{"formula": "chalcopyrite CuBSe2", "sg": "#122", "case": "+0.5% biaxial strain in the (001) plane", "xc": "r²SCAN+D3(BJ)", "static dielectric constant κ": 9.8}
{"formula": "TaNO", "sg": "C2/m", "case": "+2.4% biaxial strain in the (100) plane, other dimensions held", "xc": "DFT-PBEsol", "static dielectric constant κ": 51.8}